Computed values

r²SCAN+rVV10 with HSE06 band edges predicts that hexagonal GaN(10-10)/MgAl$_{2}$C$_{2}$(10-11) has a valence band offset E$_{v}$(GaN) − E$_{v}$(MgAl$_{2}$C$_{2}$) of -1.80 eV and a conduction band offset E$_{c}$(GaN) − E$_{c}$(MgAl$_{2}$C$_{2}$) of -1.13 eV.
r²SCAN+rVV10 predicts that a TiW(100) [bcc (100)]/MgF$_{2}$(110) stack, lattice match 4 has a shortest interatomic distance across the interface of 2.03 Å and an interface dipole (ID) of 0.0104 eV.
r²SCAN+rVV10 predicts that the interface between Pt(111) and MgO(001) (remark: this method failed a lab check: a work of adhesion's change between two substrates) has an interface separation energy of 1.02 J/m², a metal–substrate work of adhesion W$_{a}$ (not exceeding 2σ_metal) of 1.02 J/m² and an equilibrium contact angle of 121 °. When Pt on MgO is measured, the work of adhesion is 1.51 J/m² ((100) face, solid metal particles, ultrahigh vacuum, GISAXS particle shape).
r²SCAN+rVV10 predicts that P6/mmm ZrB2(10-11) on F-43m GaP(110) (remark: this method failed a lab check: work of separation) has a work of separation per unit area of 1.90 J/m².
r²SCAN+rVV10 predicts that a Co$_{2}$FeAl(110)/ZnAl$_{2}$O$_{4}$(110) stack (remark: this method failed a lab check: work of separation) has a work of separation per unit area of 1.38 J/m².
r²SCAN+rVV10 predicts that a CaF$_{2}$(110)/orthorhombic CaSnO$_{3}$(100) stack has a work of separation per unit area of 1.16 J/m², a shortest interatomic distance across the interface of 2.23 Å and an interface dipole (ID) of -1.45 eV.
r²SCAN+rVV10 predicts that the interface between Ni(001) and Ta-terminated tungsten carbide-type TaN(10−11) has an interface separation energy of 4.72 J/m², a metal–substrate work of adhesion W$_{a}$ (not exceeding 2σ_metal) of 4.72 J/m², an equilibrium contact angle of 51.8 ° and an interfacial separation of 2.01 Å.
DFT (r2SCAN) predicts that orthorhombic KY$_{4}$CoNi$_{2}$C$_{9}$ (space group Pmn2$_{1}$) has a mean atomic volume of 14.3 Å^3/atom.
r²SCAN+rVV10 gives an AlF$_{3}$(01-12)/BaTiF$_{6}$(01-12) stack, lattice match 2 a work of separation per unit area of 0.893 J/m², a shortest interatomic distance across the interface of 1.74 Å and an interface dipole (ID) of 2.33 eV.
r²SCAN+rVV10 with HSE06 band edges predicts that P21/c ZrO2(11-1) on P63mc CdSe(10-10) has a valence band offset E$_{v}$(ZrO$_{2}$) − E$_{v}$(CdSe) of -2.27 eV and a conduction band offset E$_{c}$(ZrO$_{2}$) − E$_{c}$(CdSe) of 1.47 eV.
r²SCAN+rVV10 with HSE06 band edges gives P-3m1 PtSe2(0001) on P-3m1 MgO2H2(0001) (remark: this method failed a lab check: a barrier's change between two metals on one substrate) a Φ$_{Bn}$ of 5.55 eV and a Φ$_{Bp}$ of 0.997 eV.
r²SCAN+rVV10 with HSE06 band edges gives Sr$_{3}$BiN(100)/FeS$_{2}$(100) a valence band offset E$_{v}$(Sr$_{3}$BiN) − E$_{v}$(FeS$_{2}$) of 1.48 eV and a conduction band offset E$_{c}$(Sr$_{3}$BiN) − E$_{c}$(FeS$_{2}$) of -0.0354 eV.
r²SCAN+rVV10 gives a TiN(100)/NbSe$_{2}$(0001) stack a work of separation per unit area of 1.48 J/m², a shortest interatomic distance across the interface of 2.68 Å and a contact potential difference of -2.93 eV.
r²SCAN+rVV10 gives a BaF$_{2}$(111)/ScCl$_{3}$(0001) stack a work of separation per unit area of 0.185 J/m², a shortest interatomic distance across the interface of 2.99 Å and an interface dipole (ID) of 0.259 eV.
r²SCAN+rVV10 with HSE06 band edges gives P-3m1 MgI2(0001) on Fddd RuGa2(001) a valence band offset E$_{v}$(MgI$_{2}$) − E$_{v}$(RuGa$_{2}$) of -3.04 eV and a conduction band offset E$_{c}$(MgI$_{2}$) − E$_{c}$(RuGa$_{2}$) of 0.506 eV.
r²SCAN+rVV10 gives two-layer HfS$_{2}$ a layer-breathing force constant per unit area (K$_{z}$) of 59.6 GPa/nm, an interlayer shear force constant per unit area of 16.2 GPa/nm and a spacing between the closest atomic planes of the two layers of 3.02 Å.